Calculated properties

| Formula | Space group | System | Functional | Result |
|---|---|---|---|---|
| InMn2P2 | Cmmm | in the unit cell of Mn2InB2 | AM05 | N(E) within ~0.2 eV of EF 0.537 states/eV per atom |
| CMo2Si2Y | P4/mmm | - | DFT-PBEsol | c33 304.4 GPa; c44 68.81 GPa; unscreened plasma energy averaged over polarisation directions 3.911 eV; Drude plasma frequency for light polarized in the basal plane 3.965 eV; c-axis Drude plasma frequency 3.802 eV; orientation-averaged ρλ product 14.49 10⁻¹⁶ Ω m² |